Calculated properties

compound; symmetry; method; result
Sr₂Ag₄InGe₃; P4̄m2; r2SCAN; "n(Ag 4d) per atom summed over filled states 9.8; EF-referenced center of mass of the occupied Ag 4d partial DOS -5.13 eV; n(In 5s) per atom summed over filled states 1.4; EF-referenced center of mass of the occupied In 5s partial DOS -5.43 eV; n(In 5p) per atom summed over filled states 2.3; EF-referenced center of mass of the occupied In 5p partial DOS -2.84 eV"
Sr₂RhIr₃Ge₄; P4̄m2; r2SCAN; "n(Rh 4d) per atom summed over filled states 8.5; EF-referenced center of mass of the occupied Rh 4d partial DOS -2.80 eV; n(Ir 5d) per atom summed over filled states 8.2; EF-referenced center of mass of the occupied Ir 5d partial DOS -2.94 eV; n(Ge 4s) per atom summed over filled states 1.5; EF-referenced center of mass of the occupied Ge 4s partial DOS -9.30 eV"
Y₂ZnRhO₆; P2₁/c; r2SCAN; "AFM ordering temperature (TN) 39 K; mean-field transition temperature TMF 50 K; Weiss temperature θW -5.7 K; magnon band width 32 meV; highest magnon speed 12 km s⁻¹; lowest magnon propagation speed 6.4 km s⁻¹"
Ce₃TcI₃; P2₁/m; r2SCAN+rVV10; "nearest-neighbour bond length d(Ce–Tc) 2.23 Å; nearest-neighbour bond length d(Ce–I) 3.17 Å"
LaCuHf₂N₄; Cmcm; r2SCAN shifted to the HSE06 gap; "refractive index in the long-wavelength limit 3.09; optical dielectric constant 9.55; n(589 nm) 3.22; optical birefringence (λ → ∞) 0.134; Δn at 589 nm 0.361; energy at which direct absorption first reaches 1 per micrometre 1.11 eV"
Ag₃(CO₃)₂; P1̄; r2SCAN+rVV10; "elastic stiffness C45 10.8 GPa; elastic stiffness C46 1.8 GPa; elastic stiffness C56 -0.1 GPa"
Tl₅Se₂Cl; P4/ncc; r2SCAN+rVV10; "average partial charge on thallium by Bader partitioning 0.50 e; average partial charge on selenium by Bader partitioning -0.89 e; average partial charge on chlorine by Bader partitioning -0.73 e"
AuF₅ (gold pentafluoride); C2/c; r2SCAN+rVV10; "magnetization 0.072 T; spin polarization at EF -78 %"
Zr₄NiSi; I422; r2SCAN; "hyperbolic window width 0.00 eV; ⟨ε2^inter⟩ (800–2500 nm) 52"
Cs2LiTaSe4; Fddd; r2SCAN+rVV10; "nearest-neighbour bond length d(Ta–Se) 2.40 Å; nearest-neighbour bond length d(Li–Se) 2.53 Å; nearest-neighbour bond length d(Cs–Se) 3.69 Å"
La3IrSn3Ge2; P-62m; r2SCAN; "CIE L* 77; CIELAB red-green coordinate a* -2; CIELAB yellow-blue coordinate b* 0.00; CIELAB chroma C* 2"
Sc4SbSe2; Cmcm; r2SCAN; "plasma energy ħω_p 2.08 eV; root-mean-square Fermi velocity 2.41 ×10⁵ m/s; electrical resistivity times electron MFP 29.8 ×10⁻¹⁶ Ω m²; smallest principal plasma frequency 1.81 eV; largest principal value of ωp 2.28 eV; resistivity–mean free path product along the best axis 24.5 ×10⁻¹⁶ Ω m²"